First-principles data

Task: estimate the GW (G0W0 from PBE) result for 2H-WS2 (P63/mmc) (-1.5% uniaxial strain along [11-20]).
Answer: theoretical energy gap 1.51 eV
In experiments on unstrained WS2 (2H, P63/mmc), the band gap is 1.4 eV (bulk, indirect).